When Si-site Bi in Si₂N₂O [Cmc2₁] (net spin moment: 0 μB for charge -1, 1 μB for charge -2) is calculated with DFT (r2SCAN) (remark: it has rearranged away from the named sites; one charge is never the lowest (negative U); such values missed their lab check), the relaxation energy (charge -1, from the geometry of charge -2) is 1.26 eV, the Huang Rhys factor (charge -1, from the geometry of charge -2) is 60, the effective phonon energy (charge -1, along the -1/-2 configuration coordinate) is 17 meV, the relaxation energy (charge -2, from the geometry of charge -1) is 1.20 eV, the Huang Rhys factor (charge -2, from the geometry of charge -1) is 71 and the effective phonon energy (charge -2, along the -1/-2 configuration coordinate) is 14 meV.

When a complex of a substitutional Ge dopant and H in an interstitial position in C [Fd3̄m] (net spin moment: 0 μB for charge +1, 1 μB for charge 0) is calculated with DD-r2SCAN (remark: it has rearranged away from the named sites; the pair isn't bound at some charges; such values missed their lab check), the relaxation energy (charge +1, from the geometry of charge 0) is 0.17 eV, the Huang Rhys factor (charge +1, from the geometry of charge 0) is 2.8, the effective phonon energy (charge +1, along the +1/0 configuration coordinate) is 63 meV, the relaxation energy (charge 0, from the geometry of charge +1) is 0.52 eV, the Huang Rhys factor (charge 0, from the geometry of charge +1) is 5.2 and the effective phonon energy (charge 0, along the +1/0 configuration coordinate) is 101 meV.

We ran DFT (r2SCAN) on O-site Te in sapphire (Al₂O₃) (net spin moment: 0 μB for charge +2, 1 μB for charge +1) (remark: such values missed their lab check) and found that its relaxation energy (charge +2, from the geometry of charge +1) is 1.54 eV, its Huang Rhys factor (charge +2, from the geometry of charge +1) is 29, its effective phonon energy (charge +2, along the +2/+1 configuration coordinate) is 45 meV, its relaxation energy (charge +1, from the geometry of charge +2) is 1.76 eV, its Huang Rhys factor (charge +1, from the geometry of charge +2) is 37 and its effective phonon energy (charge +1, along the +2/+1 configuration coordinate) is 40 meV.

We ran DD-r2SCAN on Y-site Fe in bixbyite Y₂O₃ (6-coordinate Y site, mean Y–O bond length 2.28 Å, spin-only moments 5 μB (charge 0) and 4 μB (charge -1)) (remark: such values missed their lab check) and found that its relaxation energy (charge 0, from the geometry of charge -1) is 1.33 eV, its Huang Rhys factor (charge 0, from the geometry of charge -1) is 24, its effective phonon energy (charge 0, along the 0/-1 configuration coordinate) is 51 meV, its relaxation energy (charge -1, from the geometry of charge 0) is 1.31 eV, its Huang Rhys factor (charge -1, from the geometry of charge 0) is 26 and its effective phonon energy (charge -1, along the 0/-1 configuration coordinate) is 45 meV.

We ran DFT (r2SCAN) on Ga-site As in 3C-GaP (net spin moment: 0 μB for charge 0, 1 μB for charge -1) (remark: such values missed their lab check) and found that its relaxation energy (charge 0, from the geometry of charge -1) is 0.60 eV, its Huang Rhys factor (charge 0, from the geometry of charge -1) is 35, its effective phonon energy (charge 0, along the 0/-1 configuration coordinate) is 17 meV and its effective phonon energy (charge -1, along the 0/-1 configuration coordinate) is 9 meV.

We ran DD-r2SCAN on a complex of Ga-site Zr and an O vacancy in monoclinic Ga₂O₃ (Ga site: 6-fold O coordination, mean distance 2.00 Å, O site: 3-fold Ga coordination, mean distance 1.87 Å, net moment 1 μB (q = +2) and 0 μB (q = +1), metastable geometry for q = +2) (remark: one charge is never the lowest (negative U); the pair isn't bound at some charges; such values missed their lab check) and found that its relaxation energy (charge +2, from the geometry of charge +1) is 1.41 eV, its Huang Rhys factor (charge +2, from the geometry of charge +1) is 51, its effective phonon energy (charge +2, along the +2/+1 configuration coordinate) is 24 meV, its relaxation energy (charge +1, from the geometry of charge +2) is 1.56 eV, its Huang Rhys factor (charge +1, from the geometry of charge +2) is 46 and its effective phonon energy (charge +1, along the +2/+1 configuration coordinate) is 30 meV.

When a complex of Hf-site W and H in an interstitial position in ordered Hf₀.₅Zr₀.₅O₂ [Pc] (total magnetization (μB): 2 for q = -1, 1 for q = -2, metastable minimum for q = -2) is calculated with DD-r2SCAN (remark: such values missed their lab check), the relaxation energy (charge -1, from the geometry of charge -2) is 1.28 eV, the Huang Rhys factor (charge -1, from the geometry of charge -2) is 56, the effective phonon energy (charge -1, along the -1/-2 configuration coordinate) is 19 meV, the relaxation energy (charge -2, from the geometry of charge -1) is 1.13 eV, the Huang Rhys factor (charge -2, from the geometry of charge -1) is 46 and the effective phonon energy (charge -2, along the -1/-2 configuration coordinate) is 20 meV.

When a vacancy of Si next to interstitial H in α-quartz SiO2 [P3221] (net spin 2 μB at charge +1 and 1 μB at charge 0) is calculated with DFT (r2SCAN) (remark: from an extrapolated curve; such values missed their lab check), the relaxation energy (charge +1, from the geometry of charge 0) is 2.33 eV.

We ran DFT (r2SCAN) on Se on Zn's site in zinc-blende ZnSe [F-43m] (net spin 0 μB at charge 0 and 1 μB at charge -1) (remark: a lower electronic state was found; from an extrapolated curve; such values missed their lab check) and found that its relaxation energy (charge -1, from the geometry of charge 0) is 0.97 eV.

We ran HISS on an O vacancy in rutile TiO₂ (net spin moment: 0 μB for charge +2, 1 μB for charge +1) (remark: depends on the cell's size; from an extrapolated curve; such values missed their lab check) and found that its relaxation energy (charge +1, from the geometry of charge +2) is 1.11 eV and its Huang Rhys factor (charge +1, from the geometry of charge +2) is 21.

When Au on Si's site next to Sn on Si's site in diamond cubic Si [Fd-3m] (net spin 2 μB at charge +1 and 1 μB at charge 0) is calculated with DFT (r2SCAN) (remark: the spin is unsure; a lower electronic state was found; such values missed their lab check), the relaxation energy (charge +1, from the geometry of charge 0) is 0.11 eV, the Huang Rhys factor (charge +1, from the geometry of charge 0) is 7.6, the effective phonon energy (charge +1, along the +1/0 configuration coordinate) is 15 meV, the relaxation energy (charge 0, from the geometry of charge +1) is 0.09 eV, the Huang Rhys factor (charge 0, from the geometry of charge +1) is 6.3 and the effective phonon energy (charge 0, along the +1/0 configuration coordinate) is 15 meV.

We ran DFT (r2SCAN) on N on C's site next to interstitial N in 4H-SiC [P63mc] (on the hexagonal site of C, net spin 1 μB at charge +1 and 0 μB at charge 0, in a metastable form at charge +1) (remark: one charge would lose its carrier to a band; from an extrapolated curve; such values missed their lab check) and found that its relaxation energy (charge +1, from the geometry of charge 0) is 0.39 eV and its Huang Rhys factor (charge +1, from the geometry of charge 0) is 5.9.